First-principles data

Within r2SCAN with a full core hole, an O atom (neighbours Ga at 1.87 Å (which has 4 O), In at 2.13 Å (4 O), In at 2.16 Å (5 O); 2.76 Å from the defect) at an O vacancy (charge 0; the missing O was bonded to 1 In, 1 Ga and 2 Zn; nearest metals Ga at 1.7 Å, Zn at 1.9 Å, Zn at 2.0 Å, In at 2.9 Å and Ga at 3.2 Å) in a-In–Ga–Zn–O with cation ratio In:Ga:Zn = 4:2:3 (remark: such values missed their lab check; a learned potential made the glass) is found to have an O K-edge absorption onset shift relative to the same atom without the defect of -0.21 eV and an O K-edge NEXAFS centroid shift referenced to the same atom without the defect of -0.08 eV.

An O atom (neighbours In at 2.07 Å (which has 4 O), In at 2.15 Å (6 O), In at 2.20 Å (6 O); 2.83 Å from the defect) at an O vacancy (charge 0; the missing O was bonded to 2 In and 1 Ga; nearest metals Ga at 1.6 Å, In at 2.0 Å, In at 2.2 Å, Ga at 3.0 Å and In at 3.5 Å) in amorphous In-Ga oxide (In:Ga = 3:1) was studied in r2SCAN with a full core hole (remark: such values missed their lab check; a learned potential made the glass), where its O K-edge absorption onset shift relative to the same atom without the defect equals -0.55 eV and its O K-edge NEXAFS centroid shift referenced to the same atom without the defect equals -0.16 eV.